An ordered monolayer of the silanetriol C12H28O3Si (O-H* + R-Si(OH)3 → O-Si(OH)2R* + H2O, R = dodecyl) on hydroxylated monoclinic HfO2(-111) with terminal and bridging OH densities of 2.3 and 2.3 nm⁻² respectively (2.29 molecules/nm², 1 per cell) was studied in BEEF-vdW on rev-vdW-DF2 geometries (remark: not checked against measurements; the silanes aren't cross-linked; protons moved, so the layer isn't quite the equation's product; includes a rearrangement of the surface), where its energy of reaction per attached molecule starting from the unfunctionalised substrate and the gas (negative if downhill) equals -1.97 eV.

An ordered monolayer of the thiol C4H10S (R-SH → RS* + ½ H2, R = butyl) on clean Pd(111) single-crystal surface (4.36 molecules/nm², 2 per cell) was studied in BEEF-vdW on rev-vdW-DF2 geometries (remark: not checked against measurements; r2SCAN+rVV10's magnetism here may be an artefact), where its energy of reaction per attached molecule starting from the unfunctionalised substrate and the gas (negative if downhill) equals -1.22 eV and its work function of the unfunctionalized surface equals 5.47 eV.

Within BEEF-vdW on rev-vdW-DF2 geometries, an ordered monolayer of the carboxylic acid C7H6O2 (R-COOH → RCOO* + ½ H2, R = phenyl) on bare θ-TaN(0001), Ta termination (3.36 molecules/nm², 1 per cell) (remark: not checked against measurements; the uncoated surface has a lower, rebuilt form; a carboxylate has bent over, and binds through its carbon too) is found to have an energy of reaction per attached molecule starting from the unfunctionalised substrate and the gas (negative if downhill) of -2.97 eV.

Within optB88-vdW on rev-vdW-DF2 geometries, an ordered monolayer of the amine C4H11N (R-NH2 → RNH2*, R = butyl) on adsorbate-free MgO(100) (4.55 molecules/nm², 2 per cell) (remark: not checked against measurements) is found to have an energy of reaction per attached molecule starting from the unfunctionalised substrate and the gas (negative if downhill) of -1.07 eV.

Within r2SCAN+rVV10 on rev-vdW-DF2 geometries, an ordered monolayer of the phosphonic acid C11H25O3P (R-PO(OH)2 → RPO3H* + ½ H2, R = undecyl) on bare Ag(111) (3.97 molecules per nm², 2 per cell) (remark: not checked against measurements) is found to have an energy of reaction per attached molecule starting from the unfunctionalised substrate and the gas (negative if downhill) of -2.24 eV and a work function of the unfunctionalized surface of 4.55 eV.

Within rev-vdW-DF2, an ordered monolayer of the phosphonic acid C2H7O3P (R-PO(OH)2 → RPO3H* + ½ H2, R = ethyl) on clean Au(111) single-crystal surface (3.92 molecules/nm², 2 per cell) (remark: not checked against measurements; without the herringbone reconstruction) is found to have an energy of reaction per attached molecule starting from the unfunctionalised substrate and the gas (negative if downhill) of -0.52 eV, an area-normalized reaction energy with respect to the uncoated substrate and the vapor (negative values favorable) of -2.0 eV/nm² and a work function of the unfunctionalized surface of 5.49 eV.

An ordered monolayer of the phosphonic acid C7H9O3P (R-PO(OH)2 → RPO3H* + H*, R = benzyl, H* on a surface anion) on clean rutile TiO2(110) (3.49 molecules/nm², 2 per cell) was studied in rev-vdW-DF2 (remark: not checked against measurements; sensitive to the slab's thickness; protons moved, so the layer isn't quite the equation's product), where its energy of reaction per attached molecule starting from the unfunctionalised substrate and the gas (negative if downhill) equals -2.64 eV and its area-normalized reaction energy with respect to the uncoated substrate and the vapor (negative values favorable) equals -9.2 eV/nm².

An ordered monolayer of the thiol C11H24OS (R-SH → RS* + H*, R = 11-hydroxyundecyl, H* on a surface anion) on bare GaN(10-10) (2.43 molecules per nm², 2 per cell) was studied in r2SCAN+rVV10 on rev-vdW-DF2 geometries (remark: not checked against measurements), where its energy of reaction per attached molecule starting from the unfunctionalised substrate and the gas (negative if downhill) equals -3.78 eV.

Within r2SCAN+rVV10 on rev-vdW-DF2 geometries, an ordered monolayer of the carboxylic acid C7HF5O2 (R-COOH → RCOO* + ½ H2, R = pentafluorophenyl) on clean Ni(111) single-crystal surface (2.75 molecules/nm², 1 per cell) (remark: not checked against measurements) is found to have an energy of reaction per attached molecule starting from the unfunctionalised substrate and the gas (negative if downhill) of -1.51 eV and a work function of the unfunctionalized surface of 5.01 eV.

An ordered monolayer of the amine C10H6F17N (R-NH2 → RNH2*, R = 1H,1H,2H,2H-perfluorodecyl) on bare Cu(100) (3.16 molecules per nm², 1 per cell) was studied in r2SCAN+rVV10 on rev-vdW-DF2 geometries (remark: not checked against measurements), where its energy of reaction per attached molecule starting from the unfunctionalised substrate and the gas (negative if downhill) equals -1.82 eV and its work function of the unfunctionalized surface equals 4.66 eV.

An ordered monolayer of the sulfonic acid C6H6O3S (R-SO3H → RSO3* + H*, R = phenyl, H* on a surface anion) on clean monoclinic ZrO2(-111) (2.25 molecules/nm², 1 per cell) was studied in r2SCAN+rVV10 on rev-vdW-DF2 geometries (remark: not checked against measurements), where its energy of reaction per attached molecule starting from the unfunctionalised substrate and the gas (negative if downhill) equals -3.66 eV.

An ordered monolayer of the phosphonic acid C8H19O3P (R-PO(OH)2 → RPO3* + H2, R = octyl) on adsorbate-free RuAl(110) (3.19 molecules/nm², 2 per cell) was studied in optB88-vdW on rev-vdW-DF2 geometries (remark: not checked against measurements; r2SCAN+rVV10's magnetism here may be an artefact; the molecules pull a cation off the surface, and may etch it), where its energy of reaction per attached molecule starting from the unfunctionalised substrate and the gas (negative if downhill) equals -3.69 eV.

An ordered monolayer of the phosphonic acid C6H2F5O3P (R-PO(OH)2 → RPO3H* + ½ H2, R = pentafluorophenyl) on bare W(110) (4.04 molecules per nm², 2 per cell) was studied in r2SCAN+rVV10 on rev-vdW-DF2 geometries (remark: not checked against measurements), where its energy of reaction per attached molecule starting from the unfunctionalised substrate and the gas (negative if downhill) equals -3.44 eV and its work function of the unfunctionalized surface equals 5.02 eV.

An ordered monolayer of the thiol C6H6S (R-SH → RS* + ½ H2, R = phenyl) on adsorbate-free ZrN(100) (3.18 molecules/nm², 1 per cell) was studied in rev-vdW-DF2 (remark: not checked against measurements), where its energy of reaction per attached molecule starting from the unfunctionalised substrate and the gas (negative if downhill) equals -2.38 eV, its area-normalized reaction energy with respect to the uncoated substrate and the vapor (negative values favorable) equals -7.6 eV/nm² and its work function of the unfunctionalized surface equals 2.73 eV.

Within BEEF-vdW on rev-vdW-DF2 geometries, an ordered monolayer of the amine C8H19N (R-NH2 → RNH2*, R = octyl) on β-Ga2O3, clean (010) surface (4.37 molecules/nm², 3 per cell) (remark: not checked against measurements; the uncoated surface has a lower, rebuilt form; includes a rearrangement of the surface) is found to have an energy of reaction per attached molecule starting from the unfunctionalised substrate and the gas (negative if downhill) of -1.75 eV.

Within optB88-vdW on rev-vdW-DF2 geometries, an ordered monolayer of the thiol C6H6S (R-SH → RS* + ½ H2, R = phenyl) on clean Ti(0001) single-crystal surface (4.49 molecules/nm², 2 per cell) (remark: not checked against measurements; r2SCAN+rVV10's magnetism here may be an artefact; a ring has leant over, and binds through its carbons; without spin, though the layer may be magnetic) is found to have an energy of reaction per attached molecule starting from the unfunctionalised substrate and the gas (negative if downhill) of -3.66 eV.

Within optB88-vdW on rev-vdW-DF2 geometries, an ordered monolayer of the phosphonic acid C18H39O3P (R-PO(OH)2 → RPO3H* + H*, R = octadecyl, H* on a surface anion) on bare tetragonal SrTiO3(001), SrO-ended (3.3 molecules per nm², 1 per cell) (remark: not checked against measurements; protons moved, so the layer isn't quite the equation's product; includes a rearrangement of the surface) is found to have an energy of reaction per attached molecule starting from the unfunctionalised substrate and the gas (negative if downhill) of -5.39 eV.

Within optB88-vdW on rev-vdW-DF2 geometries, an ordered monolayer of the aminosilane C10H17NSi (O-H* + R-SiMe2(NMe2) → O-SiMe2R* + HNMe2, R = phenyl) on hydroxylated wurtzite ZnO(0001), with 5.6 bridging OH per nm² (2.22 molecules/nm², 2 per cell) (remark: not checked against measurements; the polar slab has an unscreened field) is found to have an energy of reaction per attached molecule starting from the unfunctionalised substrate and the gas (negative if downhill) of -1.38 eV.

An ordered monolayer of the carboxylic acid C7H6O2 (R-COOH → RCOO* + ½ H2, R = phenyl) on bare Al(111) (4.84 molecules per nm², 2 per cell) was studied in rev-vdW-DF2 (remark: not checked against measurements; a thicker slab binds a little more weakly), where its energy of reaction per attached molecule starting from the unfunctionalised substrate and the gas (negative if downhill) equals -2.14 eV and its area-normalized reaction energy with respect to the uncoated substrate and the vapor (negative values favorable) equals -10.4 eV/nm².

Within optB88-vdW on rev-vdW-DF2 geometries, an ordered monolayer of the sulfonic acid C6H6O3S (R-SO3H → RSO3* + ½ H2, R = phenyl) on clean Pt(111) single-crystal surface (5 molecules/nm², 2 per cell) (remark: not checked against measurements; includes a rearrangement of the surface) is found to have an energy of reaction per attached molecule starting from the unfunctionalised substrate and the gas (negative if downhill) of -1.06 eV.

Within rev-vdW-DF2, an ordered monolayer of the alcohol C10H5F17O (R-OH → RO* + H*, R = 1H,1H,2H,2H-perfluorodecyl, H* on a surface anion) on pristine α-Al2O3(1-102) (3.08 molecules/nm², 3 per cell) (remark: not checked against measurements) is found to have an energy of reaction per attached molecule starting from the unfunctionalised substrate and the gas (negative if downhill) of -2.40 eV and an area-normalized reaction energy with respect to the uncoated substrate and the vapor (negative values favorable) of -7.4 eV/nm².

An ordered monolayer of the alkyne C14H26 (C-H* + R-C≡CH → C-CH=CHR*, R = dodecyl) on H-covered diamond(111) with one H per top C site (5.21 molecules/nm², 2 per cell) was studied in optB88-vdW on rev-vdW-DF2 geometries (remark: not checked against measurements), where its energy of reaction per attached molecule starting from the unfunctionalised substrate and the gas (negative if downhill) equals -2.57 eV.

Within BEEF-vdW on rev-vdW-DF2 geometries, an ordered monolayer of the thiol C6HF5S (R-SH → RS* + ½ H2, R = pentafluorophenyl) on adsorbate-free TiN(100) (3.2 molecules/nm², 2 per cell) (remark: not checked against measurements) is found to have an energy of reaction per attached molecule starting from the unfunctionalised substrate and the gas (negative if downhill) of -1.41 eV and a work function of the unfunctionalized surface of 3.14 eV.

An ordered monolayer of the alkyne C12H5F17 (R-C≡CH → RCC* + ½ H2, R = 1H,1H,2H,2H-perfluorodecyl) on clean Rh(111) single-crystal surface (2.68 molecules/nm², 1 per cell) was studied in BEEF-vdW on rev-vdW-DF2 geometries (remark: not checked against measurements), where its energy of reaction per attached molecule starting from the unfunctionalised substrate and the gas (negative if downhill) equals -2.30 eV and its work function of the unfunctionalized surface equals 5.36 eV.